Calculated properties

[RPBE on rescaled r²SCAN geometries] Cu (Fm-3m), He trapped at a vacancy, He next to 12 Cu, including the vacancy's formation, He taken from He gas (remark: not checked against measurements): E_sol (no ZPE) = 2.53 eV, solution energy including r2SCAN zero-point energy = 2.60 eV
[PBE0-D3(BJ) on r²SCAN+rVV10 geometries] a-SiO₂, one NO molecule, deepest energy well in a single cell, centered 3.02 Å from the closest atom of the undisturbed matrix, with a closest contact of 2.86 Å between N and O (remark: not checked against measurements; a learned potential made the glass; the search can miss sites where the gas takes an electron or reacts): solution energy E_sol (gas-phase reference, negative = bound) = -0.26 eV
[PBEsol on rescaled r²SCAN geometries] trinickel aluminide (No. 221), Bᵢ, minimum-energy position, CN = 6 (B–Ni), via dissociation of B₂H₆ into dissolved B and free H₂ (remark: not checked against measurements; run without spin, though r2SCAN would give the crystal moments): E_sol (no ZPE) = -0.95 eV, solution energy including r2SCAN zero-point energy = -1.25 eV
[RPBE on rescaled r²SCAN geometries] WN (Pm-3m), F trapped at a vacancy of N, F next to 4 W and 8 N, including the vacancy's formation, F taken from HF with release of H2, removed N referred to the pure element (remark: not checked against measurements): E_sol (no ZPE) = 1.47 eV, solution energy including r2SCAN zero-point energy = 1.42 eV
[DD-PBE0 on r²SCAN geometries] interstitial Zn atom in amorphous hydrogenated silicon nitride, a-SiN:H, containing 20 at.% H, in the 0 charge state, mean over the most stable site of each cell (remark: not checked against measurements; the glass is a bond-switching model; the guest binds to a flaw of the glass in some cells): solution energy referenced to the isolated Zn atom = -0.23 eV
[PBEsol on r²SCAN geometries] ruthenium monoaluminide (No. 221), Si_{Ru} (remark: not checked against measurements): dissolution energy of Si with elemental bulk Si and Ru as reference states = 0.58 eV
[RPBE on r²SCAN geometries] V2N (P-31m), Cu on V's site (remark: not checked against measurements): dissolution energy of Cu with elemental bulk Cu and V as reference states = 2.63 eV
[optB86b-vdW on r²SCAN geometries] TiAlN2 (I41/amd), Na on Al's site, an ordered alloy (remark: not checked against measurements): dissolution energy of Na with elemental bulk Na and Al as reference states = 1.61 eV
[PBEsol on rescaled r²SCAN geometries] wolfram (No. 229), P trapped at a vacancy, P neighboring 14 W, incl. vacancy formation, μ_P from PH₃ with H₂ as product (remark: not checked against measurements): E_sol (no ZPE) = 0.93 eV, solution energy including r2SCAN zero-point energy = 0.72 eV
[RPBE] cobalt metal (No. 194), Oᵢ, FM order, global-minimum site, CN(O–Co) = 6, O₂(g) reference (remark: this method missed its lab check on heats of solution): E_sol (no ZPE) = 0.27 eV, ZPE-corrected solution energy = 0.30 eV
[PBEsol on r²SCAN geometries] an extra Si atom in amorphous Ti47N33O20, relaxed from the largest voids, mean over sites (remark: not checked against measurements; a learned potential made the glass): dissolution energy relative to bulk Si = 0.65 eV
[r²SCAN+rVV10 on rescaled r²SCAN geometries] ruthenium monosilicide (No. 221), F trapped at a vacancy of Ru, F with 3 Si and 1 Ru neighbors, incl. vacancy formation, μ_F from HF with H₂ released, μ_Ru from pure Ru (remark: not checked against measurements): E_sol (no ZPE) = 4.41 eV, solution energy including r2SCAN zero-point energy = 4.34 eV